Computed values

Within LDA, AlGaIn2O6 (R3) is found to have an energy of mixing ΔE_mix (reference states: InGaO3 and InAlO3, both in space group R32) of -1.627 meV/atom.